Simulation summary

TaMo3 (space group Fm-3m)
functional: r²SCAN
average volume per atom: 16.1 Å³ per atom

nickel gallium germanide (NiGaGe) (space group No. 129)
functional: r²SCAN
out-of-plane (c-axis) ρλ product: 16.71 10⁻¹⁶ Ω m²

BaYPt2 intermetallic (space group No. 38)
functional: PBEsol
remark: without LO-TO splitting
maximum zone-center phonon frequency (no LO-TO splitting): 141 cm-1

OPo2Rb6 (space group No. 164)
functional: DD-r2SCANH
calculated band-gap energy: 2.85 eV

calcium platinum indium nitride (Ca2PtInN) (space group No. 123)
functional: mBEEF
electronic density of states near the Fermi level (within about 0.2 eV): 0.574 states/eV per atom

Si5GeSn4 (space group R3m), at 2 GPa
functional: PBEsol
frequency of the lowest Γ-point optical mode (negative values denote imaginary frequencies): 36.09 cm-1

F6GaInKNa (space group No. 216)
functional: PBEsol
electron effective mass m*: 0.70 m_0

potassium thorium tin sulfide (K2ThSnS4) (space group No. 10)
functional: HSE06
calculated band-gap energy: 2.01 eV

ZrSi2-type hafnium disilicide, (010) in-plane biaxial strain of +0.5%
functional: rev-vdW-DF2
electronic density of states near the Fermi level (within about 0.2 eV): 0.258 states/eV per atom

GeSi (space group No. 146), P = 7.5 GPa
functional: Tersoff (force field)
average volume per atom: 18.1 Å³ per atom

Al2As3In2P (space group No. 115), (110) biaxial strain, ε_∥ = +2%, ε_⊥ = 0
functional: r2SCAN+D4
E_strained − E_unstrained: 9.337 meV/atom
mean in-plane stress σ_∥ (positive = tensile): 2.908 GPa

InAl3Sb4 (space group Pmm2)
functional: PBEsol+D3
average volume per atom: 30.2 Å³ per atom